* Sr2NbN3 in C2/c: r²SCAN niobium 4d occupation number per atom 3.3, barycentre of the filled part of the Nb 4d band referenced to the valence band edge Ev -2.71 eV, nitrogen 2p occupation number per atom 4.4, barycentre of the filled part of the N 2p band referenced to the valence band edge Ev -1.59 eV
* Hf2SbSe6 in C2/m: r2SCAN+rVV10 real part ε1 of the complex permittivity for 633 nm light 8.0, imaginary part of the dielectric function at 633 nm 8.6
* MgCoCr4O8 in I-4m2: r2SCAN+U largest on-site spin moment (sphere-integrated) 2.49 μ_B
* BaMnSn2Br8 in P-1: r2SCAN+U+rVV10 electron effective mass along a direction 10° from [1−1−1] 0.66 m0, electron effective mass along a direction 22° from [111] 1.4 m0, electron effective mass along a direction 12° from [01−1] 6.3 m0
* MgZrZn17 in R3m: r²SCAN calculated band gap 0.00 eV
* Zr2Co3CuAl2 in P3m1: r²SCAN average Bader charge of Zr 1.53 e, average Bader charge of Co -1.46 e, average Bader charge of Cu -1.31 e, average Bader charge of Al 1.32 e
* YMg14Hf in Amm2: r²SCAN density of states at the Fermi level 0.53 per eV per atom
* CeNi2 in Fd-3m: r²SCAN formation energy per atom -0.31 eV/atom
* P2N7H12Cl in P-1: r2SCAN+rVV10 NN N–H separation 1.01 Å, NN P–N separation 1.59 Å, NN H–Cl separation 2.23 Å
* K2MgHf2Se6 in C2/m: r2SCAN+rVV10 DOS effective mass md* of the conduction band 1.8 m0, effective DOS Nc (T = 300 K) 5.9e+19 per cm³, CB1–CB2 separation 0.22 eV, hole mass 0.64 m0, hole density-of-states effective mass 1.7 m0, effective density of states in the valence band at 300 K 5.4e+19 per cm³
* Nb3Fe8Pt in R3m: r²SCAN Pt spin moment magnitude (with SOC) 0.22 μ_B, total spin magnetization with SOC 16.96 μB per formula unit
* Cu2AgGa2 in Cmmm: r²SCAN NN Cu–Ga separation 2.50 Å, NN Cu–Ag separation 2.69 Å
* Er2Mo3O10(SeO3)2·H2O in P2_1/m: HSE (remark: 4f levels left out) calculated band gap 2.46 eV
* C12H12Br2CdN4O6 in Fdd2: r2SCAN+rVV10 bulk/shear modulus ratio 2.81, longitudinal wave velocity 3.11 km s⁻¹, transverse elastic wave velocity vt 1.53 km s⁻¹, mean sound velocity vm 1.72 km s⁻¹, Debye temperature (ΘD) 226 K, minimal lattice thermal conductivity (k_min) 0.67 W m⁻¹ K⁻¹
* Zr2(AsO4)2(SO4) in Cc: HSE calculated direct band gap 6.51 eV, calculated band-gap energy (incl. SOC) 6.48 eV
* RbCaZrF7 in Cmcm: r2SCAN shifted to the HSE06 gap refractive index along the a axis at 589 nm 1.46, index of refraction for b-polarized light (589 nm) 1.47, refractive index at 589 nm for light polarized along c 1.45